We ran GGA-PBEsol on tetragonal MnFeCoNi in I-4m2 and found that its stiffness matrix element C13 is 191.3 GPa, its stiffness matrix element C33 is 400.3 GPa, its stiffness matrix element C44 is 186.9 GPa, its largest atomic spin magnetic moment is 1.912 Bohr magnetons and its Voigt-Reuss-Hill Poisson ratio ν_VRH is 0.264. In experiments on MnFeCoNi (Fm-3m), the Poisson's ratio is 0.22 (polycrystal).
We ran r2SCAN+D4 on neutral interstitial Bi in monoclinic Na2LaBiTe4 in P2/m (32-atom host supercell, chemical potentials taken from the elemental phases) and found that its E_f is 2.41 eV.
When tetragonal NbPt3Al2 in P4/mmm is calculated with MACE-MPA-0 (machine-learned potential), the incompressibility is 207 GPa.
When the neutral Sb vacancy in hexagonal Sc3C2Sb in P63/mmc (36-atom simulation cell) is calculated with GGA-PBEsol (remark: doubtful: the average over energy may be far from the value at the Fermi level itself, and can even change the other way), the DOS within ~0.4 eV of EF is 0.511 states/eV per atom.
We ran rev-vdW-DF2 on tetragonal Rh5InAl4 in P4/mmm and found that its DOS within ~0.4 eV of EF is 0.263 states/eV per atom.
When O-site F (3-fold site) in orthorhombic SrCu2O3 in Cmmm (1/18 substitution) is calculated with GGA-PBEsol, the substitution energy E_sub is -0.92 eV.
We ran GGA-PBEsol on the rhombohedral BaNi2Ge(11-20) surface in R-3m (thickness t = 8.2 Å) and found that its electron work function is 3.07 eV.
We ran r2SCAN+SOC on tetragonal LaPtRhGe2 in P4/nmm and found that its volume is 19.0 Å³/atom.
We ran HSE on orthorhombic BaSrSnO4 in Cmcm and found that its density ρ is 6.195 g/cm³, its average nearest-neighbor distance is 2.188 Å, its a-axis length is 5.809 Å, its unit cell dimension b is 12.95 Å, its cell parameter along the c axis is 5.813 Å and its mean separation ⟨d⟩ between barium and its 9 closest neighbors is 2.825 Å.
We ran PBEsol+DMFT on the monoclinic WMo2Al8(100) surface in C2/m (thickness t = 13.5 Å) and found that its largest lasting magnetic moment of any d shell in the paramagnetic regime is 0.516 Bohr magnetons, its max. instantaneous d moment is 1.801 Bohr magnetons and its m*/m_band is 1.222.
We ran v2-sregTM on cubic TiNbV4 in F-43m and found that its DOS within ~0.4 eV of EF is 1.692 states/eV per atom.
We ran GGA-PBEsol on Nb-site Ti (site 1 of 2) in orthorhombic ZrNb2VN4 in Pmm2 (1/8 substitution) and found that its DOS within ~0.4 eV of EF is 0.423 states/eV per atom.
We ran rVV10 on a neutral Sb-on-S antisite in rhombohedral Sb4Te2S in R-3m (28-atom simulation cell) and found that its calculated energy separation between the highest filled and lowest empty states is 0.000 eV.
We ran BEEF-vdW on a neutral Sr-on-La antisite (site 2 of 3) in tetragonal SrLa3Au4 in P4/mmm (32-atom simulation cell) and found that its DOS within ~0.4 eV of EF is 0.845 states/eV per atom.
We ran SCAN+rVV10 on Ca-site Hf in rhombohedral CaCu3 in R-3m (1/8 substitution) (remark: doubtful: it includes the strain energy of another functional's geometry) and found that its substitution energy E_sub is 1.19 eV.
When Pd substituting for Pt in PtNi3CuAl3 in P4mm (1 in 4) is calculated with rev-vdW-DF2 (remark: doubtful: it includes the strain energy of another functional's geometry), the substitution energy E_sub is 0.10 eV.